We ran PW91 on ordered Mg0.5Cd0.5S0.5Te0.5 (#156) (+3% biaxial strain in the (0001) plane) and found that its atomic volume is 30.8 A^3/atom.
When Cu2AgF3 (copper silver fluoride) (#164) is calculated with PBEsol, the a is 2.924 Å, the unit-cell parameter c is 9.643 Å, the ρ is 6.791 g/cm3 and the mean nearest-neighbour (NN) spacing is 2.221 Å.